NiTa4H5 in #82 by a learned potential, on a structure that the potential relaxed and DFT didn't → equilibrium volume V0 from ML force field relaxation only (no DFT relaxation) 9.56 Å³ per atom, MLIP formation energy (MLIP-relaxed structure, no DFT relaxation) -0.069 eV per atom, MLIP energy above competing phases (MLIP-relaxed structure, no DFT relaxation) 122 meV/atom
InO(OH) in Pmn21 by r2SCAN+rVV10 → heat of formation -1.63 eV per atom
Ca3LiN in #194 by r2SCAN+rVV10 → heat of formation -0.53 eV per atom
chalcopyrite zinc tin diphosphide in #122, temperature: 300, doping: 18 by scattering in proportion to the density of states in r2SCAN with spin-orbit coupling → S (ne = 10¹⁸ cm⁻³, T = 300 K, τ⁻¹ ∝ DOS) -159 uV/K, p-type Seebeck coefficient S at 10¹⁸ cm⁻³ and 300 K (DOS-proportional scattering) 421 uV/K
SrMg7P in I4mm by DFT-r2SCAN → width of the energy window where the principal components of Re ε differ in sign 0.11 eV, C*ab 4, CIELAB lightness 88, red–green coordinate a* -2, CIE b* 3, minimum plasma energy over polarizations 2.02 eV
Pb2Tl4TbNa in #139 by PBEsol, at 300 K with vibrations → finite-temperature volume V at 300 K (DFT-PBEsol, vibrations included) 27.44 Å³ per atom
SnSrS2 in #6 by G0W0 with spin-orbit coupling → theoretical Eg 1.20 eV
simmonsite AlLiNa2F6 by DFT-r2SCAN → electronic dielectric constant 1.90, lowest optic-mode frequency ω_opt,min 95 cm⁻¹, frequency of the highest optical mode at the Γ point (LO–TO splitting included) 699 cm⁻¹, dielectric factor 1/ε∞ − 1/ε0 in the Fröhlich coupling 0.381
Cs2O2 (caesium peroxide) in #71 by DFT-r2SCAN → heat of formation -1.14 eV per atom; vs observed: formation enthalpy = -120.5 kcal/mol
Na3Sm2B3O9 in #46 by DFT-r2SCAN (remark: 4f moments left out) → net magnetization 0.00 μB/atom
MoF3 (molybdenum(III) fluoride) in #167 by r2SCAN+U → crystallographic density Dx 4.47 g/cm³, ΔE vs. competing phases -287 meV/atom; vs observed: density = 4.64 g/cm³ (hexagonal, 298 K)
Ga4CoTi5 in #123 by DFT-r2SCAN → cell volume per atom 15.0 Å³ per atom
AuCu2K3As2 in #12 by r2SCAN+rVV10 → net magnetization 0.00 μB/atom
TiNiBa2O5 in #123, start: r²SCAN by G0W0 from r2SCAN → G0W0-corrected r2SCAN minimum direct band gap 2.05 eV, energy of the minimum direct gap above Eg in r²SCAN-based G₀W₀ 0.00 eV
PbSr3S4 in #139 by DFT-r2SCAN → crystallographic density Dx 4.54 g/cm³, ΔE vs. competing phases -1 meV/atom, cohesive energy Ec 4.52 eV per atom
Li2SiP2 in #9 by r2SCAN+rVV10 → net magnetization 0.00 μB/atom
RbSbTe2 in #227 by r2SCAN+rVV10 → crystallographic density Dx 5.22 g/cm³, ΔE vs. competing phases 45 meV/atom, cohesive energy Ec 2.72 eV per atom
PdSrNa3 in #63 by r2SCAN+rVV10 → cell volume per atom 33.4 Å³ per atom
BiPd5CsS2 in #38 by r2SCAN+rVV10 → heat of formation -0.49 eV per atom
CaBa2Cl6 in #189 by r2SCAN+rVV10 → K0 44 GPa, shear modulus G 20 GPa, Young's modulus 52 GPa
MgKBS3 in #198 by DFT-r2SCAN → heat of formation -1.20 eV per atom
AgI (silver(I) iodide) in #160 by r2SCAN+D4 → electron density-of-states effective mass 0.25 m_0, minimum energy separation to the next conduction band for states near the CBM 1.40 eV, minimum directional electron effective mass 0.25 m_0, maximum directional electron effective mass 0.27 m_0, energy separation to the next conduction band at the CBM 1.47 eV, m*_DOS,h 2.68 m_0; vs observed: AgI (phase not stated): electron mass = 0.53 m_e (weighted average over directions)
LuCsO2 in #146 by DFT-r2SCAN → cell volume per atom 25.5 Å³ per atom
Cu2P2SeS in #4 by DD-r2SCANH with spin-orbit coupling → theoretical Eg 1.19 eV
Hf3BN in #166 by DFT-r2SCAN → theoretical Eg 0.00 eV
OsS2 in Pnnm, temperature: 300, grain: 50 by Boltzmann equation in r2SCAN → r2SCAN BTE lattice thermal conductivity at 300 K, averaged over x, y and z 38.60 W/mK, lattice thermal conductivity κL at 300 K with 50 nm grains (r2SCAN) 13.4 W/mK
Pb2O7I2 in #7 by r2SCAN+rVV10 → net magnetization 0.00 μB/atom
Bi2CaLiI in #129 by r2SCAN+rVV10 → heat of formation -0.88 eV per atom
matlockite-type calcium hydride chloride by r2SCAN+rVV10 → ω_max(Γ) without LO-TO splitting 1055 cm⁻¹, Raman shift of the most intense peak 168 cm⁻¹, Raman scattering efficiency of the strongest peak above 50 cm⁻¹ 53.9 10⁻⁹ per cm and steradian, total Raman dS/dΩ (non-LO modes with ω > 50 cm⁻¹) 128.4 10⁻⁹ per cm and steradian, integrated intensity of the dominant Raman line normalised to the sum over all lines above 50 cm⁻¹ (LO lines excluded) 42 %
PaUCo2 in P213 by DFT-r2SCAN → cell volume per atom 16.0 Å³ per atom
Sc4BI5 in #12 by r2SCAN+rVV10 → transport spin polarisation Pt (negative for minority spin) 0.0 %, √⟨v_F²⟩ 2.55 10⁵ m/s, smallest principal plasma frequency 0.36 eV, resistivity–MFP product 46.1 10⁻¹⁶ Ω m², product of bulk resistivity and mean free path along the most favourable axis 18.8 10⁻¹⁶ Ω m², (ρλ)_max (worst axis) 833.8 10⁻¹⁶ Ω m²
SnWO4 (stannous tungstate) in #15 by r2SCAN+rVV10 → theoretical Eg 2.43 eV; vs observed: SnWO4 (β, cubic, P213): band gap = 2.6 eV